crystal	space group	system	functional	energy of formation [eV/atom]	experimental value
Zr9W4B	P6_3/mmc	-	r2SCAN	-0.11	-
Zr6CuBi2	P-62m	-	r2SCAN	-0.37	-
Y16C28O	P1	no spin	r2SCAN	-0.53	-
CaCrO4	I41/amd	-	r2SCAN	-2.53	formation enthalpy -1379.1 kJ/mol (single crystal, 298 K)
L12-ordered CoPd3	-	-	r2SCAN	0.01	-
Pt5Be4Cd	P4/mmm	-	r2SCAN	-0.72	-
La3InGe	Fmm2	-	r2SCAN	-0.74	-
ZrGa15Bi8P8	C2	-	r2SCAN+rVV10	-0.18	-
ScMoO4	Pbcn	-	r2SCAN+U	-2.79	-
CuRh2Se4	Fd-3m	-	r2SCAN	-0.48	-
Bi2TeS2	R3m	-	r2SCAN	-0.36	-
Hf2Ta2Al3	P6/mmm	-	r2SCAN	-0.41	-
CuNi9O10	P-1	-	r2SCAN+U	-1.17	-
CuHg2InSe4	I-4	-	r2SCAN+rVV10	-0.39	-
AcHf2N3	P-3m1	-	r2SCAN	-1.69	-
PrY3Bi8Ta4O28	P2/m	-	r2SCAN	-2.45	-